Calculations on a sheet of GeSe with PBE yield an electron affinity of 3.37 eV.
Calculations on a sheet of Ge2SbAlSe5 (P3m1) (1 layer) with HSE06@PBE (remark: doubtful) yield an electron affinity of 3.86 eV.
Calculations on a (0001) slab of β-silicon nitride (P6_3/m) (4.4-Å-thick slab) with HSE06@PBE yield an electron affinity of 4.15 eV. In experiments on Si3N4 (amorphous), the electron affinity is 2.1 eV.
With RPBE, we obtain for a (110) slab of LiAgCl2 (P4/mmm) (5.3-Å-thick slab) an electron affinity of 3.39 eV.